Simulation summary

crystal & space group & system & theory & remark & ¹⁷O nuclear quadrupole coupling e²Qq/h [MHz] & local spin population from Voronoi analysis [electrons] \\
\hline
theta-Al2O3 & - & gallium-vacancy pair (GaAl–VO), charge +1, spin 1/2, on the Al site with 4 O at a mean 1.77 Å and the O site with 3 Al at a mean 1.83 Å, about Cs symmetry, nucleus: O with 3 Al at 1.75 to 1.89 Å, 3.12 Å from the atom with the most spin, mean of 2 alike & r2SCAN on HSE06 geometries & this charge is never the stable one & 2.55 & 0.025 \\
ZrHfO4 & Pc & tungsten-oxygen pair (W(Hf)–O(i)), polar orthorhombic phase, Hf and Zr in alternate (001) planes, charge -1, spin 1/2, about C1 symmetry, nucleus: O with 1 W at 1.85 Å and 2 Zr at 2.30 to 2.38 Å, part of the defect, 1.85 Å from the atom with the most spin & r2SCAN on HSE06 geometries & - & 3.41 & -0.003 \\